Compound & Space group & Method & Bulk modulus [GPa] \\
\hline
B2 O12 Rb3 Ta3 & P$\bar{6}$2m, #189 & DFT (r2SCAN) & 172 \\
ordered Cs$_{0.5}$Rb$_{0.5}$OCN & Pma2, #28 & DFT (r2SCAN) & 20 \\
Ga3 O9 Sc2 Tl1 & P6$_{3}$cm, #185 & DFT (r2SCAN) & 182 \\
In2 Na1 Rh1 & Cmcm, #63 & DFT (r2SCAN) & 56 \\
B2 Ba2 Mg1 O6 & R$\bar{3}$m, #166 & DFT (r2SCAN) & 99 \\
Ca1 Na1 O10 Si1 Ti2 V1 & C2, #5 & DFT (r2SCAN) & 98 \\
Cs1 P1 Si1 Te1 & P$\bar{1}$, #2 & r²SCAN+rVV10 & 16 \\
Cs1 H3 Se10 Si4 & P1, #1 & r²SCAN+rVV10 & 11 \\